Computed values

* BaZrS₃ (C2/m): HSE06 formation energy -2.00 eV per atom
* AlGe₂Sb (I4̄2d), at the lattice parameters of GaGe₂Sb: HSE06 calculated smallest direct gap 0.947 eV